First-principles data

Calculations on orthorhombic HfZr2Se6 in #71 with MACE-MPA-0 (machine-learned potential) yield an E_form of -1.0 eV atom⁻¹.
Calculations on Co3Fe in P-3m1 with DFT (PBE) yield an E_form of 0.0 eV atom⁻¹.
With DFT (PBE), we obtain for rhombohedral MgGeN2 in #160 (remark: doubtful: it includes the strain energy of another functional's geometry) an E_form of -0.4 eV atom⁻¹.
Calculations on MgSnSe2 in P4mm with rev-vdW-DF2 yield an E_form of -0.6 eV atom⁻¹.
With DFT (PBEsol), we obtain for tetragonal WVO4 in #119 an E_form of -2.2 eV atom⁻¹.
With PBE+D3, we obtain for rhombohedral ordered HgSe0.2Te0.8 in #160 an E_form of -0.2 eV atom⁻¹.
Calculations on Li2TaNbO6 in R-3 with DFT-LDA (remark: doubtful: it includes the strain energy of another functional's geometry) yield an E_form of -3.0 eV atom⁻¹.
Calculations on KHfAsCl2 in P-6m2 with r2SCAN meta-GGA (remark: doubtful: it includes the strain energy of another functional's geometry) yield an E_form of -1.6 eV atom⁻¹.
Calculations on tetragonal KAlNb2O6 in #121 with DFT (PBEsol) yield an E_form of -2.3 eV atom⁻¹.
With DFT (PBE), we obtain for orthorhombic SnGeSi2O8 in #44 an E_form of -1.9 eV atom⁻¹.
With DFT (PBE), we obtain for tetragonal Tb2NiCd8 in #123 an E_form of -0.2 eV atom⁻¹.
Calculations on monoclinic TiRu3O8 in #10 with DFT (PBE) (remark: doubtful: it includes the strain energy of another functional's geometry) yield an E_form of -1.5 eV atom⁻¹.
With SevenNet-0 (machine-learned potential), we obtain for hexagonal CuMgS2 in #187 (remark: doubtful: it includes the strain energy of another functional's geometry) an E_form of -0.6 eV atom⁻¹.
Calculations on BaSrRu2O6 in P4/mmm with SevenNet-l3i5 (machine-learned potential) yield an E_form of -1.7 eV atom⁻¹.
Calculations on monoclinic SnGe4SiN8 in #6 with MACE-MPA-0+D3(BJ) (machine-learned potential) yield an E_form of -0.3 eV atom⁻¹.
With BLYP, we obtain for orthorhombic Y2PICl2 in #47 (remark: doubtful: it includes the strain energy of another functional's geometry) an E_form of -1.6 eV atom⁻¹.